Relaxed structures from a DFT study of the etch step *GaCl2 + Cl2(g) → *GaCl2-Cl + Cl (on 1 N), where Cl is shared with Ga (Cl2 splitting its Cl-Cl bond; once the site has reacted with 2 Cl2) on bare GaN(10-10)

They can include metastable forms, forms that only their symmetry keeps from distorting, and reference structures, such as a clean host or a free molecule. Many lattices were held, and may come from another functional. Learned potentials proposed many of the starting structures, and made any amorphous part.

A slab (6 Cl, 48 Ga and 48 N atoms), relaxed in r2SCAN+rVV10 with the first 48 atoms held:
102
Lattice="10.8451 0 0 -4.9375 9.0948 0 0 0 25" pbc="T T F"
N 8.517 0.959 6
N 0.464 2.475 6
N 3.256 3.991 6
N 6.048 5.507 6
N -2.005 7.022 6
N 0.787 8.538 6
Ga 1.319 0.9 6.248
Ga 4.111 2.416 6.248
Ga 6.903 3.932 6.249
Ga -1.15 5.448 6.248
Ga 1.642 6.963 6.248
Ga 4.434 8.479 6.248
Ga 6.825 0.746 6.797
Ga -1.228 2.262 6.797
Ga 1.564 3.777 6.797
Ga 4.356 5.293 6.797
Ga -3.697 6.809 6.797
Ga -0.904 8.325 6.797
N 3.105 0.939 6.881
N 5.897 2.455 6.882
N -2.155 3.97 6.882
N 0.637 5.486 6.881
N 3.429 7.002 6.881
N -4.624 8.518 6.881
N 7.118 0.207 8.729
N -0.935 1.723 8.729
N 1.857 3.238 8.729
N 4.649 4.754 8.729
N -3.404 6.27 8.729
N -0.612 7.786 8.729
Ga -0.011 0.02 8.779
Ga 2.781 1.536 8.779
Ga 5.574 3.052 8.779
Ga -2.48 4.567 8.779
Ga 0.313 6.083 8.779
Ga 3.105 7.599 8.779
N 1.699 0.199 9.649
Ga 8.215 1.515 9.622
N 4.491 1.715 9.649
Ga 0.163 3.03 9.622
N 7.283 3.232 9.65
Ga 2.955 4.546 9.622
N -0.77 4.747 9.649
Ga 5.747 6.062 9.622
N 2.023 6.262 9.649
Ga -2.306 7.577 9.622
N 4.815 7.778 9.649
Ga 0.486 9.093 9.622
Ga 1.377 0.771 11.481
N 8.496 0.954 11.496
Ga 4.195 2.299 11.482
N 0.448 2.48 11.495
Ga 6.98 3.792 11.507
N 3.268 4.009 11.492
Ga -1.086 5.317 11.492
N 6.061 5.514 11.5
Ga 1.727 6.833 11.503
N -2.015 7.023 11.464
Ga 4.494 8.332 11.506
N 0.796 8.543 11.466
Ga 1.551 3.82 12.339
Ga -0.905 8.332 12.327
Ga 6.805 0.744 12.442
N 3.1 0.957 12.38
Ga 9.563 2.282 12.396
N 5.873 2.46 12.391
N -2.159 4.016 12.411
Ga 4.362 5.356 12.418
N 0.608 5.505 12.404
Ga -3.694 6.836 12.421
N 3.399 7.038 12.414
N -4.619 8.545 12.372
Ga 2.808 1.544 14.17
N 9.865 1.663 14.244
Ga 5.68 3.094 14.241
N 1.897 3.221 14.239
N -0.615 7.79 14.15
Ga 5.786 9.021 14.214
N 7.06 0.177 14.318
Ga 8.292 4.536 14.294
N 4.698 4.753 14.271
Ga 0.389 6.112 14.261
N -3.341 6.312 14.302
Ga 3.124 7.578 14.381
Ga 0.158 2.966 14.919
Ga 2.94 4.681 14.966
N 1.672 0.231 15.089
N 4.5 1.731 15.123
N 7.304 3.21 15.085
N -0.723 4.675 15.05
N 4.825 7.741 15.084
N 2.016 6.242 15.155
Ga -2.246 7.625 15.152
Ga 0.433 9.044 15.168
Ga 8.132 1.558 15.253
Ga 5.749 6.147 15.252
Cl 1.159 0.962 16.619
Cl 4.173 2.522 16.673
Cl -0.716 4.588 16.843
Cl -0.819 8.127 17.028
Cl 8.258 0.866 17.31
Cl 6.383 5.725 17.296

A slab (6 Cl, 48 Ga and 48 N atoms), relaxed in r2SCAN+rVV10 with the first 48 atoms held:
102
Lattice="10.8451 0 0 -4.9375 9.0948 0 0 0 25" pbc="T T F"
N 8.517 0.959 6
N 0.464 2.475 6
N 3.256 3.991 6
N 6.048 5.507 6
N -2.005 7.022 6
N 0.787 8.538 6
Ga 1.319 0.9 6.248
Ga 4.111 2.416 6.248
Ga 6.903 3.932 6.249
Ga -1.15 5.448 6.248
Ga 1.642 6.963 6.248
Ga 4.434 8.479 6.248
Ga 6.825 0.746 6.797
Ga -1.228 2.262 6.797
Ga 1.564 3.777 6.797
Ga 4.356 5.293 6.797
Ga -3.697 6.809 6.797
Ga -0.904 8.325 6.797
N 3.105 0.939 6.881
N 5.897 2.455 6.882
N -2.155 3.97 6.882
N 0.637 5.486 6.881
N 3.429 7.002 6.881
N -4.624 8.518 6.881
N 7.118 0.207 8.729
N -0.935 1.723 8.729
N 1.857 3.238 8.729
N 4.649 4.754 8.729
N -3.404 6.27 8.729
N -0.612 7.786 8.729
Ga -0.011 0.02 8.779
Ga 2.781 1.536 8.779
Ga 5.574 3.052 8.779
Ga -2.48 4.567 8.779
Ga 0.313 6.083 8.779
Ga 3.105 7.599 8.779
N 1.699 0.199 9.649
Ga 8.215 1.515 9.622
N 4.491 1.715 9.649
Ga 0.163 3.03 9.622
N 7.283 3.232 9.65
Ga 2.955 4.546 9.622
N -0.77 4.747 9.649
Ga 5.747 6.062 9.622
N 2.023 6.262 9.649
Ga -2.306 7.577 9.622
N 4.815 7.778 9.649
Ga 0.486 9.093 9.622
Ga 1.385 0.769 11.48
N 8.502 0.959 11.494
Ga 4.19 2.293 11.486
N 0.46 2.479 11.481
Ga 6.974 3.786 11.496
N 3.254 4.001 11.496
Ga -1.084 5.326 11.486
N 6.05 5.505 11.482
Ga 1.726 6.837 11.503
N -2.008 7.035 11.484
Ga 4.491 8.337 11.505
N 0.791 8.546 11.491
N 3.096 0.953 12.398
Ga 9.588 2.282 12.38
N 5.873 2.457 12.378
Ga 1.538 3.815 12.357
N -2.153 4.005 12.377
Ga 4.347 5.356 12.406
N 0.604 5.512 12.405
Ga 7.129 6.83 12.39
N 3.397 7.043 12.409
Ga -0.897 8.335 12.381
N -4.619 8.549 12.373
Ga 6.819 0.751 12.462
Ga 2.786 1.539 14.187
N 9.907 1.699 14.225
Ga 5.67 3.097 14.219
Ga 8.28 4.505 14.231
N 4.688 4.751 14.236
N -3.396 6.261 14.247
Ga 5.795 9.036 14.217
N 7.087 0.2 14.332
N 1.843 3.212 14.265
Ga 0.415 6.116 14.261
N -0.594 7.807 14.267
Ga 3.12 7.581 14.382
Ga 0.124 2.995 15.037
Ga 2.951 4.642 14.975
Ga -2.291 7.537 15.049
N 1.71 0.176 15.124
N 4.473 1.776 15.103
N 7.296 3.205 15.058
N -0.766 4.738 15.119
N 2.042 6.214 15.141
N 4.824 7.762 15.078
Ga 8.174 1.578 15.238
Ga 5.702 6.138 15.231
Ga 5.43 0.011 15.276
Cl 4.121 2.629 16.619
Cl 1.207 0.897 16.658
Cl -1.203 5.483 16.659
Cl 8.769 1.325 17.316
Cl 6.152 5.658 17.301
Cl 0.284 8.599 17.358

A slab (6 Cl, 48 Ga and 48 N atoms), relaxed in r2SCAN+rVV10 with the first 48 atoms held:
102
Lattice="10.8451 0 0 -4.9375 9.0948 0 0 0 25" pbc="T T F"
N 8.517 0.959 6
N 0.464 2.475 6
N 3.256 3.991 6
N 6.048 5.507 6
N -2.005 7.022 6
N 0.787 8.538 6
Ga 1.319 0.9 6.248
Ga 4.111 2.416 6.248
Ga 6.903 3.932 6.249
Ga -1.15 5.448 6.248
Ga 1.642 6.963 6.248
Ga 4.434 8.479 6.248
Ga 6.825 0.746 6.797
Ga -1.228 2.262 6.797
Ga 1.564 3.777 6.797
Ga 4.356 5.293 6.797
Ga -3.697 6.809 6.797
Ga -0.904 8.325 6.797
N 3.105 0.939 6.881
N 5.897 2.455 6.882
N -2.155 3.97 6.882
N 0.637 5.486 6.881
N 3.429 7.002 6.881
N -4.624 8.518 6.881
N 7.118 0.207 8.729
N -0.935 1.723 8.729
N 1.857 3.238 8.729
N 4.649 4.754 8.729
N -3.404 6.27 8.729
N -0.612 7.786 8.729
Ga -0.011 0.02 8.779
Ga 2.781 1.536 8.779
Ga 5.574 3.052 8.779
Ga -2.48 4.567 8.779
Ga 0.313 6.083 8.779
Ga 3.105 7.599 8.779
N 1.699 0.199 9.649
Ga 8.215 1.515 9.622
N 4.491 1.715 9.649
Ga 0.163 3.03 9.622
N 7.283 3.232 9.65
Ga 2.955 4.546 9.622
N -0.77 4.747 9.649
Ga 5.747 6.062 9.622
N 2.023 6.262 9.649
Ga -2.306 7.577 9.622
N 4.815 7.778 9.649
Ga 0.486 9.093 9.622
Ga 1.395 0.764 11.488
N 8.507 0.96 11.477
Ga 4.198 2.28 11.501
N 0.458 2.478 11.485
Ga 6.973 3.789 11.509
N 3.255 3.994 11.48
Ga -1.079 5.326 11.499
N 6.061 5.514 11.484
Ga 1.719 6.833 11.511
N -1.998 7.034 11.487
Ga 4.49 8.336 11.499
N 0.777 8.532 11.481
Ga 9.586 2.291 12.35
Ga 1.541 3.821 12.348
Ga 6.786 0.766 12.387
N 3.088 0.945 12.37
N 5.884 2.484 12.401
N -2.158 4.012 12.421
Ga 4.352 5.328 12.364
N 0.602 5.519 12.428
Ga -3.687 6.833 12.387
N 3.415 7.027 12.413
Ga -0.903 8.338 12.43
N -4.63 8.537 12.383
N 7.104 0.185 14.22
Ga 2.921 1.535 14.212
N 9.89 1.671 14.232
N 1.904 3.198 14.207
N 4.683 4.714 14.231
Ga 5.839 9.046 14.213
Ga 8.3 4.531 14.296
Ga 0.371 6.152 14.31
N -3.372 6.288 14.266
Ga 3.079 7.585 14.349
N -0.619 7.809 14.31
Ga 5.583 2.986 14.352
Ga 8.096 1.618 14.929
Ga 0.206 2.953 14.947
Ga 2.913 4.664 14.885
N -0.718 4.664 15.034
Ga 5.711 6.125 14.973
N 1.675 0.242 15.071
N 4.485 1.715 15.144
N 2.038 6.224 15.124
N 4.815 7.756 15.081
N 7.286 3.232 15.154
Ga -2.294 7.591 15.241
Ga 5.407 0.096 15.263
Cl 1.243 1.046 16.59
Cl -0.54 4.344 16.811
Cl 5.126 6.627 17.211
Cl 1.273 8.778 17.248
Cl -2.17 7.115 17.329
Cl 5.504 5.313 18.84

A slab (6 Cl, 48 Ga and 48 N atoms), relaxed in r2SCAN+rVV10 with the first 48 atoms held:
102
Lattice="10.8451 0 0 -4.9375 9.0948 0 0 0 25" pbc="T T F"
N 8.517 0.959 6
N 0.464 2.475 6
N 3.256 3.991 6
N 6.048 5.507 6
N -2.005 7.022 6
N 0.787 8.538 6
Ga 1.319 0.9 6.248
Ga 4.111 2.416 6.248
Ga 6.903 3.932 6.249
Ga -1.15 5.448 6.248
Ga 1.642 6.963 6.248
Ga 4.434 8.479 6.248
Ga 6.825 0.746 6.797
Ga -1.228 2.262 6.797
Ga 1.564 3.777 6.797
Ga 4.356 5.293 6.797
Ga -3.697 6.809 6.797
Ga -0.904 8.325 6.797
N 3.105 0.939 6.881
N 5.897 2.455 6.882
N -2.155 3.97 6.882
N 0.637 5.486 6.881
N 3.429 7.002 6.881
N -4.624 8.518 6.881
N 7.118 0.207 8.729
N -0.935 1.723 8.729
N 1.857 3.238 8.729
N 4.649 4.754 8.729
N -3.404 6.27 8.729
N -0.612 7.786 8.729
Ga -0.011 0.02 8.779
Ga 2.781 1.536 8.779
Ga 5.574 3.052 8.779
Ga -2.48 4.567 8.779
Ga 0.313 6.083 8.779
Ga 3.105 7.599 8.779
N 1.699 0.199 9.649
Ga 8.215 1.515 9.622
N 4.491 1.715 9.649
Ga 0.163 3.03 9.622
N 7.283 3.232 9.65
Ga 2.955 4.546 9.622
N -0.77 4.747 9.649
Ga 5.747 6.062 9.622
N 2.023 6.262 9.649
Ga -2.306 7.577 9.622
N 4.815 7.778 9.649
Ga 0.486 9.093 9.622
Ga 1.394 0.768 11.486
N 8.503 0.958 11.481
Ga 4.2 2.279 11.501
N 0.461 2.482 11.483
Ga 6.973 3.788 11.507
N 3.256 3.994 11.483
Ga -1.077 5.323 11.499
N 6.057 5.51 11.477
Ga 1.72 6.833 11.513
N -1.994 7.031 11.479
Ga 4.491 8.337 11.498
N 0.775 8.531 11.488
Ga 9.59 2.291 12.345
Ga 6.785 0.762 12.396
N 3.089 0.942 12.365
N 5.887 2.483 12.401
Ga 1.545 3.822 12.358
N -2.158 4.008 12.416
Ga 4.351 5.327 12.367
N 0.603 5.521 12.438
Ga -3.689 6.836 12.361
N 3.414 7.027 12.416
Ga -0.911 8.335 12.429
N -4.629 8.541 12.375
N 7.101 0.182 14.245
Ga 2.917 1.527 14.206
N 9.896 1.667 14.222
N 1.902 3.192 14.203
N 4.703 4.724 14.234
N -3.38 6.288 14.23
Ga 5.827 9.031 14.218
Ga 5.594 2.992 14.348
Ga 8.292 4.535 14.286
Ga 0.343 6.148 14.313
N -0.646 7.802 14.317
Ga 3.124 7.603 14.353
Ga 8.107 1.627 14.911
Ga 2.956 4.588 14.942
Ga 5.694 6.189 14.918
Ga 0.208 2.945 14.957
N -0.728 4.653 15.039
N 2.055 6.211 15.048
N 1.671 0.252 15.068
N 4.488 1.721 15.131
N 7.292 3.232 15.156
Ga -2.33 7.59 15.237
N 4.825 7.77 15.151
Ga 5.389 0.092 15.261
Cl 1.249 1.075 16.579
Cl -0.626 4.341 16.821
Cl 2.703 5.297 17.157
Cl -2.51 6.997 17.299
Cl 1.026 8.564 17.262
Cl 3.407 4.147 18.842

A slab (6 Cl, 48 Ga and 48 N atoms), relaxed in r2SCAN+rVV10 with the first 48 atoms held:
102
Lattice="10.8451 0 0 -4.9375 9.0948 0 0 0 25" pbc="T T F"
N 8.517 0.959 6
N 0.464 2.475 6
N 3.256 3.991 6
N 6.048 5.507 6
N -2.005 7.022 6
N 0.787 8.538 6
Ga 1.319 0.9 6.248
Ga 4.111 2.416 6.248
Ga 6.903 3.932 6.249
Ga -1.15 5.448 6.248
Ga 1.642 6.963 6.248
Ga 4.434 8.479 6.248
Ga 6.825 0.746 6.797
Ga -1.228 2.262 6.797
Ga 1.564 3.777 6.797
Ga 4.356 5.293 6.797
Ga -3.697 6.809 6.797
Ga -0.904 8.325 6.797
N 3.105 0.939 6.881
N 5.897 2.455 6.882
N -2.155 3.97 6.882
N 0.637 5.486 6.881
N 3.429 7.002 6.881
N -4.624 8.518 6.881
N 7.118 0.207 8.729
N -0.935 1.723 8.729
N 1.857 3.238 8.729
N 4.649 4.754 8.729
N -3.404 6.27 8.729
N -0.612 7.786 8.729
Ga -0.011 0.02 8.779
Ga 2.781 1.536 8.779
Ga 5.574 3.052 8.779
Ga -2.48 4.567 8.779
Ga 0.313 6.083 8.779
Ga 3.105 7.599 8.779
N 1.699 0.199 9.649
Ga 8.215 1.515 9.622
N 4.491 1.715 9.649
Ga 0.163 3.03 9.622
N 7.283 3.232 9.65
Ga 2.955 4.546 9.622
N -0.77 4.747 9.649
Ga 5.747 6.062 9.622
N 2.023 6.262 9.649
Ga -2.306 7.577 9.622
N 4.815 7.778 9.649
Ga 0.486 9.093 9.622
Ga 1.381 0.779 11.489
N 8.516 0.955 11.477
Ga 4.202 2.28 11.499
N 0.455 2.491 11.497
Ga 6.971 3.791 11.511
N 3.254 3.987 11.475
Ga -1.079 5.307 11.49
N 6.045 5.511 11.491
Ga 1.716 6.843 11.493
N -1.998 7.022 11.474
Ga 4.503 8.334 11.495
N 0.784 8.547 11.492
Ga 6.819 0.791 12.408
N 3.079 0.96 12.38
Ga 9.582 2.28 12.397
N 5.88 2.487 12.405
Ga 1.572 3.799 12.391
N -2.155 4.008 12.404
Ga 4.337 5.292 12.396
N 0.628 5.507 12.409
Ga -3.694 6.835 12.375
N 3.406 7.008 12.4
Ga -0.928 8.352 12.378
N -4.628 8.541 12.381
N 7.157 0.197 14.249
Ga 2.902 1.559 14.231
N 9.873 1.668 14.241
Ga 0.294 6.096 14.211
N -3.366 6.279 14.243
Ga 5.812 9.046 14.233
N 1.925 3.257 14.258
Ga 8.283 4.502 14.275
N 4.621 4.713 14.262
Ga 3.18 7.632 14.258
N -0.649 7.764 14.254
Ga 5.604 3.001 14.363
Ga 5.699 6.133 14.901
Ga 5.406 0.068 14.977
Ga 0.216 2.911 14.968
N -0.724 4.644 15.005
N 1.675 0.249 15.06
N 4.521 1.654 15.123
N 7.275 3.244 15.136
N 1.997 6.292 15.12
N 4.841 7.716 15.105
Ga -2.329 7.596 15.216
Ga 8.15 1.598 15.262
Ga 2.984 4.547 15.273
Cl 1.258 1.037 16.59
Cl 1.572 7.103 16.64
Cl -0.565 4.33 16.778
Cl 8.505 0.957 17.304
Cl -2.171 7.144 17.311
Cl 3.257 4.155 17.36
